{"formula": "tetragonal strontium hafnium oxide", "sg": "I4/mcm, #140", "case": "at 3 GPa", "xc": "r²SCAN", "conduction-band effective mass [m_e]": 0.62}